[ωB97X-D3(BJ)] gaseous SiH3(dmp), name: (3-dimethylaminopropyl)silane: C–Si–N valence angle = 77 deg, smallest hydrogen–silicon–hydrogen angle = 104 deg, maximum H–Si–H valence angle = 112 deg, minimum H-Si-N angle = 74 deg, largest H–Si–N bond angle = 178 deg